First-principles data

With PBE+D3(BJ), we obtain for Sc$_{2}$SeTe$_{2}$ (R$\bar{3}$m) a unit-cell parameter a of 3.930 Å, a cell length c of 29.05 Å, a ρ of 5.437 g/cm³, an average distance from each atom to its closest neighbor of 2.816 Å and a mean spacing of neighbouring layers of 9.684 Å.

With PBEsol, we obtain for Cu substituting for W in W (Im-3m) (1 in 32) a unit-cell parameter a of 3.148 Å, an average distance from the dopant site to its 8 nearest neighbors of 2.732 Å and a change in average atomic volume of -0.593 %.

Calculations on IrWO$_{4}$ (Cmmm) with PBEsol yield a unit-cell parameter a of 6.539 Å, a lattice parameter b of 6.687 Å, a cell length c of 3.017 Å, a ρ of 11.08 g/cm³, an average distance from each atom to its closest neighbor of 1.970 Å and a shortest interatomic distance of 1.929 Å.

Calculations on AlInPSb (R3m) with r2SCAN yield a unit-cell parameter a of 4.277 Å, a cell length c of 20.82 Å, a ρ of 4.448 g/cm³, an average distance from each atom to its closest neighbor of 2.490 Å and a shortest interatomic distance of 2.359 Å.

With r2SCAN, we obtain for P incorporated on the S sublattice (PS) in lautite (CuAsS) (1 of 8 replaced) a unit-cell parameter a of 11.33 Å, a lattice parameter b of 3.774 Å, a cell length c of 5.404 Å, an average distance from the dopant site to its 4 nearest neighbors of 2.244 Å and a change in average atomic volume of -0.058 %.

Calculations on Ga incorporated on the Al sublattice (GaAl) (next to 8 Rh) in Al$_{5}$Rh$_{4}$Ir (P4/m) (1 of 15 replaced) with PBEsol yield a unit-cell parameter a of 6.661 Å, a cell length c of 2.974 Å, an average distance from the dopant site to its 8 nearest neighbors of 2.579 Å and a change in average atomic volume of 0.143 %.

With PBE, we obtain for WGeSi (I4mm) a unit-cell parameter a of 3.287 Å, a cell length c of 8.083 Å, a ρ of 10.82 g/cm³, an average distance from each atom to its closest neighbor of 2.649 Å and a shortest interatomic distance of 2.647 Å.

Calculations on TiHfC$_{2}$ (Pmmn) with PBE yield a unit-cell parameter a of 3.183 Å, a lattice parameter b of 4.520 Å, a cell length c of 6.355 Å, a ρ of 9.094 g/cm³, an average distance from each atom to its closest neighbor of 2.214 Å and a shortest interatomic distance of 2.187 Å.